Simulation summary

Formula; Case; Method; Result
gaseous HfOI⁻; singlet, anion of: iodooxohafnium; ωB97X-D3(BJ); zero-point energy 0.074 eV
gaseous PtMe3; name: trimethylplatinum; ωB97X-D3(BJ); zero-point energy 2.929 eV
gaseous Se(NH2)2; name: diamidoselenium; ωB97X-D3(BJ); "zero-point energy 1.453 eV; lowest harmonic wavenumber 266 cm-1; highest harmonic wavenumber 3668 cm-1"
gaseous InMe(NMe2)2⁻; doublet, anion of: bis(dimethylamido)(methyl)indium; ωB97X-D3(BJ); zero-point energy 5.320 eV